{"compound": "In₃GaNAs₃", "space_group": "P1", "method": "PET-MAD-S 1.6 (machine-learned potential)", "volume [Å^3/atom]": 23.4}